reaction Cu(acac)2(g) + chd(g) → Cu(s) + Hacac(g) + C6H6(g) + CH3C(CH2)OH(g) + CH2CO(g), Hacac: acetylacetone (enol), acac: acetylacetonate, chd: 1,3-cyclohexadiene by optB88-vdW//rev-vdW-DF2 (remark: this method missed its lab check, putting depositions too far uphill) => electronic reaction energy 0.57 eV, reaction free energy with each gas at 1 bar (200 °C) -1.14 eV, reaction free energy with each gas at 1 bar (300 °C) -1.45 eV, reaction free energy with each gas at 1 bar (400 °C) -1.77 eV
ruthenium monosilicide (RuSi) [Pm3̄m, no. 221], uniaxial strain ⊥ (100), zero transverse strain by r²SCAN (remark: run without spin, though a magnetic state lies lower at the highest stress; past the first instability in r2SCAN) => strain energy (at 12% tensile strain) 220.5 meV/atom, strain energy (at 15% tensile strain) 313.9 meV/atom, strain energy (at 18% tensile strain) 411.1 meV/atom, strain energy (at 21% tensile strain) 510.9 meV/atom, strain energy (at 24% tensile strain) 613.2 meV/atom, strain energy (at 27% tensile strain) 717.8 meV/atom